Calculated properties

## In4Co [Pm-3m]
PBEsol results
heat of formation: 0.06 eV atom⁻¹